Computed values

| formula | space group | case | method | remark | κ_lat(200 K) [W/mK] | κ_lat(400 K) [W/mK] | κ_lat(600 K) [W/mK] |
|---|---|---|---|---|---|---|---|
| beta-Ga2O3 | - | Fe-on-Ga substitution, octahedral Ga site, neutral charge state, 5 unpaired electrons, defect concentration 1 × 10²⁰ cm⁻³, directionally averaged | PBEsol (partly with r2SCAN force constants) + T-matrix and Boltzmann transport | the same calculation in r2SCAN missed its lab check; leaves out scattering by the defect's spin or reorientation; the change in the bonds probably reaches beyond the atoms calculated | 28.3 | 12.1 | 7.78 |
| 4H-SiC | P63mc | Ru on Si's site, 4H polytype, hexagonal (h) Si site, neutral, 1e20 defects/cm³, averaged over directions | HSE06 (partly with r2SCAN force constants) + T-matrix and Boltzmann transport | the same calculation in r2SCAN missed its lab check; from a small supercell, whose images affect the defect strongly | 282 | 139 | 96.4 |
| wurtzite GaN | - | Cu at an interstitial site, direction-averaged, q = +1, n_def = 1e20 cm⁻³, carrier-phonon scattering not included | r2SCAN + T-matrix and Boltzmann transport | this method missed its lab check on dopants that give free carriers; the defect's scattering is probably a little low | 158 | 85.4 | 61.8 |
| ZnInGaO4 | R3m | B on Zn's site, ordered model, charge +1, no free-carrier scattering, 1e20 defects/cm³, averaged over directions | HSE06 (partly with r2SCAN force constants) + T-matrix and Boltzmann transport | the same calculation in r2SCAN missed its lab check on dopants that give free carriers; the defect's scattering is probably a little low; the real, disordered material conducts heat much less well | 29.5 | 14.0 | 9.39 |
| wurtzite AlN | P63mc | Pt-on-Al substitution, 1E20 defects/cm3 of charge -3, Pt relaxes away from the ideal site, no phonon scattering by carriers, direction-averaged | HSE06 (partly with r2SCAN force constants) + T-matrix and Boltzmann transport | the same calculation in r2SCAN missed its lab check on dopants that give free carriers; the defect's scattering is probably a little low | 91.6 | 68.3 | 54.4 |
| bixbyite In2O3 | Ia-3 | Al at an interstitial site, net charge +3 per defect, number density 1 x 10^20/cm^3, scattering by free charge carriers excluded | HSE06 (partly with r2SCAN force constants) + T-matrix and Boltzmann transport | the same calculation in r2SCAN missed its lab check on dopants that give free carriers; the defect's scattering is probably a little low | 12.0 | 6.74 | 4.99 |
| diamond (C) | - | F at an interstitial site, net charge +1 per defect, number density 1 x 10^20/cm^3, scattering by free charge carriers excluded | HSE06 (partly with r2SCAN force constants) + T-matrix and Boltzmann transport | the same calculation in r2SCAN missed its lab check on dopants that give free carriers; from a small supercell, whose images affect the defect strongly; rough, as an atom is too loosely held to be harmonic | 2030 | 791 | 603 |
| diamond-cubic Ge | Fd-3m | In on a lattice site, net charge -1 per defect, number density 1 x 10^20/cm^3, scattering by free charge carriers excluded | PBEsol (partly with r2SCAN force constants) + T-matrix and Boltzmann transport | the same calculation in r2SCAN missed its lab check on dopants that give free carriers; the host's gap nearly or wholly closes in this functional | 54.2 | 27.8 | 18.4 |
| zinc-blende AsGa | - | La-on-Ga substitution, 1×10²⁰ cm⁻³ neutral defects, La displaced from the lattice site after relaxation | HSE06 (partly with r2SCAN force constants) + T-matrix and Boltzmann transport | the same calculation in r2SCAN missed its lab check; from a small supercell, whose images affect the defect strongly; rough, as an atom is too loosely held to be harmonic | 21.5 | 14.4 | 10.9 |
| diamond cubic Si | Fd-3m | Zr on a lattice site, 1×10²⁰ cm⁻³ neutral defects, Zr displaced from the lattice site after relaxation | PBEsol (partly with r2SCAN force constants) + T-matrix and Boltzmann transport | the same calculation in r2SCAN missed its lab check; from a small supercell, whose images affect the defect strongly | 74.0 | 41.3 | 29.7 |
| B3 AlAs | - | H at an interstitial site, net charge +1 per defect, number density 1 x 10^20/cm^3, scattering by free charge carriers excluded | r2SCAN + T-matrix and Boltzmann transport | this method missed its lab check on dopants that give free carriers; the defect's scattering is probably a little low; rough, as an atom is too loosely held to be harmonic | 46.8 | 28.7 | 21.0 |
| BN | F-43m | C on B's site, charge -1, C relaxed off the site, no free-carrier scattering, 1e20 defects/cm³ | HSE06 (partly with r2SCAN force constants) + T-matrix and Boltzmann transport | the same calculation in r2SCAN missed its lab check on dopants that give free carriers; the defect's scattering is probably a little low | 994 | 386 | 302 |
| β-Si3N4 | P63/m | Sc on Si's site, charge -1, no free-carrier scattering, 1e20 defects/cm³, averaged over directions | HSE06 (partly with r2SCAN force constants) + T-matrix and Boltzmann transport | the same calculation in r2SCAN missed its lab check on dopants that give free carriers; the defect's scattering is probably a little low; this method makes the pure crystal's conductivity far too high | 114 | 64.6 | 46.9 |
| c-AsB | - | P-on-B substitution, net charge +2 per defect, number density 1 x 10^20/cm^3, scattering by free charge carriers excluded | HSE06 (partly with r2SCAN force constants) + T-matrix and Boltzmann transport | the same calculation in r2SCAN missed its lab check on dopants that give free carriers; from a small supercell, whose images affect the defect strongly | 409 | 256 | 191 |
| zinc-blende BP | F-43m | As-on-B substitution, defect charge +1, spin moment 1 μ_B, 1×10²⁰ defects per cm³, phonon-electron scattering not included | HSE06 (partly with r2SCAN force constants) + T-matrix and Boltzmann transport | the same calculation in r2SCAN missed its lab check on dopants that give free carriers; leaves out scattering by the defect's spin or reorientation; from a small supercell, whose images affect the defect strongly | 242 | 126 | 91.9 |
| ZB InP | - | Ta-on-In substitution, defect conc. 1E20/cm³, zero charge, 2 unpaired e⁻ | PBEsol (partly with r2SCAN force constants) + T-matrix and Boltzmann transport | the same calculation in r2SCAN missed its lab check; leaves out scattering by the defect's spin or reorientation; from a small supercell, whose images affect the defect strongly | 42.2 | 22.2 | 14.3 |
| α-Al2O3 | R-3c | Bi-on-Al substitution, isotropic average, with 1e20 neutral defects per cm³ | HSE06 (partly with r2SCAN force constants) + T-matrix and Boltzmann transport | the same calculation in r2SCAN missed its lab check; may not be converged in the phonon mesh | 33.6 | 18.2 | 13.0 |
| wurtzite BeO | P63mc | F at an interstitial site, direction-averaged, q = -1, n_def = 1e20 cm⁻³, carrier-phonon scattering not included | PBEsol (partly with r2SCAN force constants) + T-matrix and Boltzmann transport | the same calculation in r2SCAN missed its lab check on dopants that give free carriers; the defect's scattering is probably a little low | 224 | 121 | 88.3 |
| zinc-blende AsIn | - | Li-on-In substitution, net charge -2 per defect, number density 1 x 10^20/cm^3, scattering by free charge carriers excluded | PBEsol (partly with r2SCAN force constants) + T-matrix and Boltzmann transport | the same calculation in r2SCAN missed its lab check on dopants that give free carriers; the defect's scattering is probably a little low; the change in the bonds probably reaches beyond the atoms calculated; the host's gap nearly or wholly closes in this functional | 14.1 | 8.09 | 5.61 |
| MgO | Fm-3m | Au on Mg's site, charge -1, no free-carrier scattering, 1e20 defects/cm³ | PBEsol (partly with r2SCAN force constants) + T-matrix and Boltzmann transport | the same calculation in r2SCAN missed its lab check on dopants that give free carriers; the defect's scattering is probably a little low; may not be converged in the phonon mesh | 48.5 | 28.9 | 19.7 |